Calculated properties

Within LAK on r2SCAN geometries, an In atom (bonded to 4 O and 1 H; to 5 O without the defect; 2.29 Å from the defect) at an O vacancy holding one H (charge +1; as H on metal; the missing O was bonded to 3 In; nearest metals In at 2.0 Å, In at 2.2 Å, In at 2.3 Å, Ga at 3.2 Å and Zn at 3.6 Å) in low-density a-InGaZnO4 model with ρ = 4.75 g·cm⁻³ (remark: such values missed their lab check, which had only other elements; a learned potential made the glass) is found to have a quadrupole coupling C_Q of ¹¹⁵In of -388 MHz.